Formula, Symmetry, Case, Functional, Remark, Substitutional energy [eV]
Ge4SiC, "P3m1, No. 156", "Al substitutional on Ge (site 4 of 4), 1 in 16", LDA, doubtful: it includes the strain energy of another functional's geometry, 0.37